First-principles data

r²SCAN + Boltzmann transport predicts that flat, adsorbate-free Si-terminated (010) surface of C49-HfSi2 (termination with the outermost layer 2.10 Å above the (Hf) layer beneath it, primitive surface unit cell) (remark: this method missed its lab check on pure metals) has a diffuseness 1 - p of electron scattering (share of drift momentum lost, 0 if specular) of 0.044, an added resistivity times thickness per surface of a thick film (averaged over current directions) of 0.99 μΩ cm nm, an added resistivity times thickness per surface of a thick film (current along [001]) of 0.12 μΩ cm nm, an added resistivity times thickness per surface of a thick film (current along [100]) of 1.87 μΩ cm nm, a diffuseness 1 - p of electron scattering (share of drift momentum lost, 0 if specular) (before relaxation) of 0.032 and an added resistivity times thickness per surface of a thick film (if it were fully diffuse) of 22.67 μΩ cm nm.